Calculated properties

Within PBEsol, Al2 Ir1 V1 (Fm-3m, #225) (remark: without LO-TO splitting) is found to have a highest zone-center phonon frequency of 338 cm⁻¹.
Within r2SCAN, the (110) surface of RuCuZn2 (Fm-3m) (8.3 Å film) is found to have a mean distance to the nearest neighbour of 2.532 Å, a distance between the film's outermost nuclei of 6.623 Å and a shortest distance between two atoms of 2.512 Å.
Within MS0, Ge at the P position (Ge_P) in O5 P1 Ta1 (P4/nmm, #129) (1 in 8) (remark: doubtful: it includes the strain energy of another functional's geometry) is found to have a substitution energy of 4.95 eV.
Within rVV10, Hf2PtSe3Te3 (Cm) is found to have a formation energy of -0.76 eV per atom.
Within r2SCAN, Heusler TiPd2In is found to have a density of states within about 0.4 eV of the Fermi level of 0.717 states/eV per atom.
The (1 0 1) face of Ni1 Pd1 Sn4 (P4/mmm, #123) (14.6 Å film) was studied in HISS (remark: doubtful: it includes the strain energy of another functional's geometry), where its surface energy equals 0.66 J/m².
Vanadium at the Mn position in Mn4 Rh1 Ta1 (F-43m, #216) (1 in 16) was studied in LDA (remark: doubtful: the average over energy may be far from the value at the Fermi level itself, and can even change the other way), where its density of states within about 0.4 eV of the Fermi level equals 1.274 states/eV per atom.
Within HSE03, the (0 1 0) face of Au4 La3 Sn2 (C2/m, #12) (4.7 Å film) is found to have a work function of 4.01 eV.
Within r2SCAN, Ga1 Nb5 Sb2 (C2/c, #15) is found to have a density of states within about 0.4 eV of the Fermi level of 0.536 states/eV per atom.
Within r2SCAN+rVV10, Rh substituting for Co in Sc3CoIn (P63/mmc) (1 in 6) is found to have a substitution energy of -1.11 eV.
Within HSE06, a thin film exposing the (100) face of Co1 Fe2 Ni2 Pd1 (about 11 Å thick (on the ordered crystal's own axes), with Au for the outermost Ni) is found to have a theoretical band gap of 0.00 eV.
Within PBEsol, Ge5 S2 Se3 Sn1 Te1 (Cm, #8) is found to have a density of 5.607 g/cm³, a mean distance to the nearest neighbour of 2.621 Å, a lattice constant a of 13.49 Å, a lattice constant b of 3.958 Å, a lattice constant c of 11.39 Å and a β of the conventional cell of 117.6 °.
Within PBEsol, B substituting for C (next to 3 Ta and 3 V) in HfTaVC2 (R3m) (1 in 14) is found to have a density of states within about 0.4 eV of the Fermi level of 0.456 states/eV per atom.
A neutral Se-site vacancy (V_Se) (site 4 of 4) in Hf3 S4 Se4 Ta1 (Cm, #8) (24-atom cell, from the pure elements) was studied in rev-vdW-DF2 (remark: doubtful: it includes the strain energy of another functional's geometry), where its formation energy equals 3.64 eV.
Within PBEsol+U, LiCuAlGaSe4 (I-4) (remark: doubtful) is found to have a hole mass (harmonic mean over directions) of 0.404 m_e.
NaBaGaF6 (P312) was studied in RS-DDH, where its theoretical widest gap near the Fermi level equals 11.58 eV and its theoretical gap between filled and empty levels equals 11.58 eV.
Within mBEEF, Ni at the Hf position (Ni_Hf) in Hf2 Si1 (I4/mcm, #140) (6.25% Ni) is found to have a density of states within about 0.4 eV of the Fermi level of 0.586 states/eV per atom.
Within LDA, a neutral Ge-site vacancy (V_Ge) (site 2 of 9) in ordered Sn0.4375Ge0.5625 (P3m1, #156) (48-atom cell, Ge-rich) (remark: doubtful: it includes the strain energy of another functional's geometry) is found to have a formation energy of 1.85 eV.
Within r2SCAN, Ta at the Nb position (Ta_Nb) in Nb2 O3 (C2/c, #15) (25% Ta) is found to have a lattice constant a of 9.350 Å, a lattice constant b of 5.237 Å, a lattice constant c of 5.171 Å, a mean distance from the doped site to its 6 nearest neighbours of 2.122 Å and a change in volume per atom of -0.003 %.
Al substituting for As in ScPd5As (P4/mmm) (1 in 4) was studied in HSE06, where its density of states within about 0.4 eV of the Fermi level equals 0.157 states/eV per atom.
Within HSE06, Rh substituting for Ga in hexagonal YGaO3 (P63cm) (1 in 6) is found to have a lattice constant a of 6.073 Å, a lattice constant c of 11.64 Å, a mean distance from the doped site to its 5 nearest neighbours of 2.064 Å and a change in volume per atom of 1.218 %.
Ag1 S2 Y1 (P-421m, #113) was studied in SevenNet-0 (machine-learned potential), where its formation energy equals -1.34 eV per atom.
Within r2SCAN0, a neutral Sr-site vacancy (V_Sr) (next to 4 Br and 2 Sb) in Br5 Sb1 Sr4 (C2/m, #12) (30-atom cell) is found to have a theoretical widest gap near the Fermi level of 2.211 eV and a theoretical gap between filled and empty levels of 2.211 eV.
Sc at the Ti position (Sc_Ti) in Heusler TiCo2Al (Fm-3m, #225) (1 in 8) was studied in SevenNet-l3i5 (machine-learned potential), where its substitution energy equals 0.41 eV.
Within PBEsol, an isolated sheet of Br6 Ca2 Mn1 is found to have an electron affinity of 4.26 eV.
Cr1 Ta2 (I4/mmm, #139) was studied in PBEsol, where its elastic constant C13 equals 167.8 GPa, its elastic constant C33 equals 330.7 GPa, its elastic constant C44 equals 29.73 GPa, its Poisson's ratio (Hill average) equals 0.403, its longitudinal speed of sound in a polycrystal equals 4.389 km/s and its transverse speed of sound in a polycrystal equals 1.771 km/s.
Au2Ag7InSn2 (Amm2) was studied in TPSS, where its density of states within about 0.4 eV of the Fermi level equals 0.308 states/eV per atom.
The (1 0 0) face of As1 Ru5 Ta2 (Pbam, #55) (8.1 Å film) was studied in r2SCAN, where its work function equals 4.25 eV.
Within PBEsol, a neutral Sn-site vacancy (V_Sn) (site 1 of 3) in Hf1 S8 Sn3 (Pm, #6) (24-atom cell) is found to have a theoretical gap between filled and empty levels of 0.000 eV.
The (10-10) surface of Sc3NiAl5 (P-62m) (5.8 Å film) was studied in PBEsol+DMFT, where its largest lasting moment of a d shell in the paramagnet equals 0.056 μB, its largest instantaneous moment of a d shell equals 0.996 μB and its mass enhancement of the quasiparticles equals 1.016.
A neutral Pt-on-Zn antisite (Pt_Zn) (site 1 of 5) in Pt1 Sr2 Zn7 (P-4m2, #115) (30-atom cell) was studied in r2SCAN+SOC, where its density of states within about 0.4 eV of the Fermi level equals 0.432 states/eV per atom.
Within WC, Co substituting for Mo in scheelite-type BaMoO4 (I41/a) (1 in 4) is found to have a net spin moment of the cell of 2.985 μB and a largest spin moment on one atom of 1.545 μB.